Computed values

BaPd2S4 (space group P21/m, no. 11) | HSE06 | calculated least direct gap: 1.95 eV | calculated band gap with spin-orbit coupling: 1.77 eV
Ag2MgSiTe4 (space group I-4, no. 82) | r2SCAN+rVV10 | static permittivity that screens a point charge: 9.7
CaVO2 (space group R-3m), (10-14) surface, on: cation, u: V 3 | r2SCAN+U with 3 eV on V (remark: with the H2O split) | adsorption energy of H2O on a metal or metalloid ion: -1.01 eV | adsorption energy of CO on a metal or metalloid ion less that of H2O: 0.24 eV
FePt4 (space group I4/m, no. 87), (1 2 1)-oriented surface | r2SCAN | work function: 5.43 eV
TbMo2Al4 (space group I4/mmm, no. 139), (1 1 0)-oriented surface | RPBE | adsorption energy of O by RPBE: -1.521 eV
zinc-blende beryllium polonide | r2SCAN | elongation of the equilibrium shape: 1 | flatness of the equilibrium shape: 1 | share of the equilibrium shape on its main form of face: 100 % | mean surface energy of the equilibrium shape: 0.348 J/m² | formation energy of a 5 nm particle: -0.059 eV per atom | sphericity of the equilibrium shape: 0.90
Ca3MoO6 (space group P21/c, no. 14) | r2SCAN+rVV10 | volume: 12.6 Å³/atom
La3Ni4Si4 (space group Immm, no. 71), (1 1 4)-oriented surface, spin-unpolarized | PBEsol | work function: 3.44 eV
LiNbO3-type magnesium metastannate | HSE06 | net moment: 0.00 μB/atom
CuTiTe2 (space group P21/m, no. 11) | r2SCAN | energy of formation: -0.59 eV/atom
Ti5N2 (space group C2/c, no. 15) | r2SCAN | volume: 13.1 Å³/atom
indium triphosphide (space group R-3m, no. 166), (10-14)-oriented surface | RPBE | surface energy: 0.24 J/m2
CaAsP2 (space group P-1, no. 2) | r2SCAN | energy of formation: -0.69 eV/atom
B1 lead monotelluride, pair: Pb Te | PET-MAD scaled to r2SCAN+rVV10, in a cluster expansion on structures that the potential relaxed and DFT didn't (remark: or higher) | disordering temperature by a learned potential's cluster expansion, scaled to DFT: 4000 K | temperature of full disorder by a learned potential's cluster expansion, scaled to DFT: 4000 K
Cs2TeSe2 (space group Cmc21, no. 36) | r2SCAN+rVV10 | shear modulus: 10 GPa | Young's modulus: 24 GPa
LiCr2B6 (space group P6/mmm, no. 191) | r2SCAN (remark: metallic, and in good metals electrons carry most of the heat) | Debye mean of the sound speeds: 7.51 km/s | highest sound speed in any direction: 12.04 km/s | lowest sound speed in any direction: 6.34 km/s | acoustic impedance of a polycrystal: 43.3 MRayl | least lattice thermal conductivity at 300 K by Cahill's model: 1.89 W/(m K)